{"formula": "TbGa₃", "sg": "P6₃/mmc", "xc": "r2SCAN", "unscreened Drude plasma energy [eV]": 4.56, "unscreened plasma energy (minimum over polarisation directions) [eV]": 3.53, "energy of the lowest-lying plasmon [eV]": 14.30, "localized surface plasmon resonance quality factor −ε_1/ε_2 at 633 nm": 0.06, "solar absorptance of an opaque sample [%]": 35, "daylight transmission at 10 nm thickness [%]": 11}
{"formula": "Ba2SrZn9", "sg": "R-3m", "xc": "r2SCAN", "unscreened Drude plasma energy [eV]": 4.37, "energy of the lowest-lying plasmon [eV]": 10.23, "localized surface plasmon resonance quality factor −ε_1/ε_2 at 633 nm": 0.19, "solar absorptance of an opaque sample [%]": 36, "daylight transmission at 10 nm thickness [%]": 24, "hyperbolic bandwidth [eV]": 0.00}
{"formula": "La₅RhIn₂", "sg": "Pbam", "xc": "r2SCAN", "unscreened Drude plasma energy [eV]": 1.98, "energy of the lowest-lying plasmon [eV]": 11.41, "localized surface plasmon resonance quality factor −ε_1/ε_2 at 633 nm": 0.12, "solar absorptance of an opaque sample [%]": 43, "daylight transmission at 10 nm thickness [%]": 28, "hyperbolic bandwidth [eV]": 0.00}
{"formula": "La₂PdGe₃", "sg": "Imm2", "xc": "r2SCAN", "unscreened Drude plasma energy [eV]": 3.06, "unscreened plasma energy (minimum over polarisation directions) [eV]": 2.88, "energy of the lowest-lying plasmon [eV]": 13.57, "solar absorptance of an opaque sample [%]": 49, "daylight transmission at 10 nm thickness [%]": 27, "hyperbolic bandwidth [eV]": 0.00}
{"formula": "Mg₂Au₆Sn", "sg": "C2/m", "xc": "r2SCAN", "unscreened Drude plasma energy [eV]": 6.35, "unscreened plasma energy (minimum over polarisation directions) [eV]": 5.81, "localized surface plasmon resonance quality factor −ε_1/ε_2 at 633 nm": 1.2, "solar absorptance of an opaque sample [%]": 23, "daylight transmission at 10 nm thickness [%]": 25, "hyperbolic bandwidth [eV]": 0.00}
{"formula": "La₂AuGa₃", "sg": "Pmm2", "xc": "r2SCAN", "unscreened Drude plasma energy [eV]": 3.07, "unscreened plasma energy (minimum over polarisation directions) [eV]": 2.84, "energy of the lowest-lying plasmon [eV]": 12.96, "solar absorptance of an opaque sample [%]": 47, "daylight transmission at 10 nm thickness [%]": 34, "hyperbolic bandwidth [eV]": 0.00}
{"formula": "ScVFe", "sg": "Imma", "xc": "r2SCAN", "unscreened Drude plasma energy [eV]": 2.87, "unscreened plasma energy (minimum over polarisation directions) [eV]": 2.64, "energy of the lowest-lying plasmon [eV]": 15.45, "localized surface plasmon resonance quality factor −ε_1/ε_2 at 633 nm": 0.21, "solar absorptance of an opaque sample [%]": 40, "daylight transmission at 10 nm thickness [%]": 22}
{"formula": "MgHf", "sg": "P3̄m1", "xc": "r2SCAN", "unscreened Drude plasma energy [eV]": 3.34, "unscreened plasma energy (minimum over polarisation directions) [eV]": 2.17, "energy of the lowest-lying plasmon [eV]": 14.88, "localized surface plasmon resonance quality factor −ε_1/ε_2 at 633 nm": 0.26, "solar absorptance of an opaque sample [%]": 36, "daylight transmission at 10 nm thickness [%]": 21}
{"formula": "Ba3Zn2In4", "sg": "C2/m", "xc": "r2SCAN", "unscreened Drude plasma energy [eV]": 1.83, "unscreened plasma energy (minimum over polarisation directions) [eV]": 1.48, "energy of the lowest-lying plasmon [eV]": 10.34, "localized surface plasmon resonance quality factor −ε_1/ε_2 at 633 nm": 0.22, "solar absorptance of an opaque sample [%]": 42, "daylight transmission at 10 nm thickness [%]": 27}
{"formula": "Y6Mg5Ge", "sg": "Cmmm", "xc": "r2SCAN", "unscreened Drude plasma energy [eV]": 2.43, "unscreened plasma energy (minimum over polarisation directions) [eV]": 2.16, "energy of the lowest-lying plasmon [eV]": 12.00, "localized surface plasmon resonance quality factor −ε_1/ε_2 at 633 nm": 0.19, "solar absorptance of an opaque sample [%]": 44, "daylight transmission at 10 nm thickness [%]": 27}
{"formula": "CaPt₂InGe", "sg": "P4/nmm", "xc": "r2SCAN", "unscreened Drude plasma energy [eV]": 5.14, "unscreened plasma energy (minimum over polarisation directions) [eV]": 4.47, "energy of the lowest-lying plasmon [eV]": 13.36, "localized surface plasmon resonance quality factor −ε_1/ε_2 at 633 nm": 0.77, "solar absorptance of an opaque sample [%]": 35, "daylight transmission at 10 nm thickness [%]": 42}
{"formula": "Ba₂PdCu₃", "sg": "Fmmm", "xc": "r2SCAN", "unscreened Drude plasma energy [eV]": 3.80, "unscreened plasma energy (minimum over polarisation directions) [eV]": 2.98, "energy of the lowest-lying plasmon [eV]": 6.54, "solar absorptance of an opaque sample [%]": 50, "daylight transmission at 10 nm thickness [%]": 35, "hyperbolic bandwidth [eV]": 0.00}